Calculated properties

compound  space group  functional  result
YWO4  No. 65  r2SCAN+U  mean Bader charge on yttrium atoms 2.29 e; mean Bader charge on tungsten atoms 2.89 e; mean Bader charge on oxygen atoms -1.29 e
PdAuF6  P21/c  r2SCAN  mean Bader charge on palladium atoms 1.86 e; mean Bader charge on gold atoms 1.38 e; mean Bader charge on fluorine atoms -0.54 e
HfNbMn4  No. 164  r2SCAN  mean Bader charge on hafnium atoms 1.20 e; mean Bader charge on niobium atoms 0.54 e; mean Bader charge on manganese atoms -0.44 e
URhSb  F-43m  r2SCAN  mean Bader charge on uranium atoms 1.55 e; mean Bader charge on rhodium atoms -1.05 e; mean Bader charge on antimony atoms -0.51 e
Ti6FeIn2  No. 38  r2SCAN  mean Bader charge on titanium atoms 0.88 e; mean Bader charge on iron atoms -2.33 e; mean Bader charge on indium atoms -1.49 e
Ca2Ni3RhSi4  No. 115  r2SCAN  mean Bader charge on calcium atoms 1.37 e; mean Bader charge on nickel atoms -0.71 e; mean Bader charge on rhodium atoms -1.17 e; mean Bader charge on silicon atoms 0.14 e
Fr2AgBi  No. 63  r2SCAN+rVV10  mean Bader charge on francium atoms 0.67 e; mean Bader charge on silver atoms -0.35 e; mean Bader charge on bismuth atoms -0.98 e
Y2Ir3CuSi4  No. 115  r2SCAN  mean Bader charge on yttrium atoms 1.80 e; mean Bader charge on iridium atoms -2.33 e; mean Bader charge on copper atoms -0.13 e; mean Bader charge on silicon atoms 0.88 e